DFT results

LDA gives a neutral Se interstitial in K2SnZrSe4 (P2/m) (32-atom cell) a total magnetic moment per cell of 0.000 μB and a highest spin magnetic moment among all atomic sites of 0.000 μB. HSE12s gives Gd substituting for Cd in CdO (Fm-3m) (1 in 16) a total magnetic moment per cell of 7.003 μB and a highest spin magnetic moment among all atomic sites of 6.900 μB. MS0 predicts that a neutral Na antisite on the Fe site (NaFe) in FeAcNaH6 (P3m1) (54-site supercell) has a total magnetic moment per cell of 1 μB and a highest spin magnetic moment among all atomic sites of 0.430 μB. r2SCAN+D3(BJ) gives a neutral Mg vacancy defect (VMg) in MgBa2SeO6 (Fm-3m) (40-site supercell) (remark: doubtful: the moment doesn't fit the electron count, so bands are partly filled on this k-mesh) a total magnetic moment per cell of 1.55 μB and a highest spin magnetic moment among all atomic sites of 0.100 μB. r2SCAN predicts that Ir substituting for Cd in CdCN2 (R-3m) (1 in 8) (remark: doubtful: the moment doesn't fit the electron count, so bands are partly filled on this k-mesh) has a total magnetic moment per cell of 0.704 μB and a highest spin magnetic moment among all atomic sites of 0.200 μB. rVV10 predicts that a neutral S vacancy defect (VS) (site 3 of 5) in ordered MoS1.25Se0.25Te0.5 (Pm) (24-site supercell) (remark: doubtful) has a total magnetic moment per cell of 0.123 μB and a highest spin magnetic moment among all atomic sites of 0.048 μB. r2SCAN gives Re substituting for Ru in Ba3LaRu2O9 (P63/mmc) (1 in 4) (remark: doubtful) a total magnetic moment per cell of 3 μB and a highest spin magnetic moment among all atomic sites of 0.911 μB. r2SCAN+rVV10 predicts that Ir substituting for Ca in scheelite-type CaMoO4 (I41/a) (1 in 8) has a total magnetic moment per cell of 3 μB and a highest spin magnetic moment among all atomic sites of 2.170 μB. r2SCAN gives substitutional P on the O site (PO) in hafnium germanate (C2/c) (1/16 substitution) a total magnetic moment per cell of 1 μB and a highest spin magnetic moment among all atomic sites of 0.303 μB. HISS predicts that a neutral W vacancy defect (VW) in manganese tungstate (P-1) (36-site supercell) has a total magnetic moment per cell of 2 μB and a highest spin magnetic moment among all atomic sites of 4.508 μB. PBEsol+SOC predicts that substitutional Fe on the Be site (FeBe) in zinc-blende beryllium selenide (1/27 substitution) has a total magnetic moment per cell of 3.999 μB, a highest spin magnetic moment among all atomic sites of 3.183 μB and a max. abs. orbital moment on a single atom of 0.094 μB. PBEsol gives substitutional Cl on the Se site (Cl_Se) in VAu3Se4 (P-43m) (1/16 substitution) a total magnetic moment per cell of 1 μB and a highest spin magnetic moment among all atomic sites of 0.996 μB.